PET-MAD-S 1.6 (machine-learned potential) run on PdCu4Mg3Zn (Fmm2) finished: heat of formation = -0.17 eV atom⁻¹